HSE gives Au2ZnSiSe2Te2 (#5) a ΔEf of -0.3 eV atom⁻¹.
rev-vdW-DF2 predicts that IrAsO2F6 (Cmmm) has a ΔEf of -1.2 eV atom⁻¹.
GGA-PBEsol gives BaTaNO2 (#74) an electron band mass of 0.31 m_0.
r2SCAN+D3(BJ) predicts that WSn2S4Se2 (P3m1) has a ΔEf of -0.3 eV atom⁻¹.